Calculated properties

PBE gives LaZn3Si2 (space group P6/mmm) a wavenumber of the lowest-lying optical phonon at the Brillouin zone centre (negative if imaginary) of 38.48 cm-1.
PET-OMat-S (machine-learned potential) gives LiAlSe2 (space group R-3m) a wavenumber of the lowest-lying optical phonon at the Brillouin zone centre (negative if imaginary) of 97.07 cm-1.
BLYP gives a two-dimensional crystal of WAsBr (+2% biaxial strain in its plane) a wavenumber of the lowest-lying optical phonon at the Brillouin zone centre (negative if imaginary) of 118.1 cm-1.
PET-OMat-S (machine-learned potential) gives Ta3Zr3Sb2 (space group Pmm2) a wavenumber of the lowest-lying optical phonon at the Brillouin zone centre (negative if imaginary) of 63.00 cm-1.
PBEsol gives CoAlO3 (space group R-3) (at 9 GPa) a wavenumber of the lowest-lying optical phonon at the Brillouin zone centre (negative if imaginary) of 317.8 cm-1.
PBE predicts that MgCd2O3 (space group P-3m1) (+2% biaxial strain in the (0001) plane, other dimensions held) has a wavenumber of the lowest-lying optical phonon at the Brillouin zone centre (negative if imaginary) of 84.38 cm-1.
rVV10 gives WMoS6 (space group Amm2) a wavenumber of the lowest-lying optical phonon at the Brillouin zone centre (negative if imaginary) of -100.8 cm-1.
PBEsol gives Ni4GeSi3 (space group Pm) a wavenumber of the lowest-lying optical phonon at the Brillouin zone centre (negative if imaginary) of 137.7 cm-1.
MACE-MPA-0 (machine-learned potential) predicts that InGaO3 (space group R3c) (+4.5% uniaxial strain along [0001]) has a wavenumber of the lowest-lying optical phonon at the Brillouin zone centre (negative if imaginary) of 119.5 cm-1.
PET-OMat-S (machine-learned potential) gives TaWAs2 (space group Pmm2) (-3.6% biaxial strain in the (100) plane, other dimensions held) a wavenumber of the lowest-lying optical phonon at the Brillouin zone centre (negative if imaginary) of 77.87 cm-1.
PBE predicts that TiO2 (space group P3221) (on the lattice of SnO2) has a wavenumber of the lowest-lying optical phonon at the Brillouin zone centre (negative if imaginary) of 88.20 cm-1, a mean clamped-ion dielectric constant of 3.791, a zero-frequency electronic refractive index (directional average) of 1.947 and a double refraction (n_e − n_o) of 0.109. Experiment gives unstrained TiO2 (phase not stated) a refractive index of 2.7. Experiment gives unstrained TiO2 (rutile, P42/mnm) an electronic permittivity of 7 (single crystal, direction not clearly stated) and a size of the birefringence of 0.279 (single crystal, at 650 nm).
PBE+D3(BJ) predicts that beta-TeO3 has a wavenumber of the lowest-lying optical phonon at the Brillouin zone centre (negative if imaginary) of 157.2 cm-1.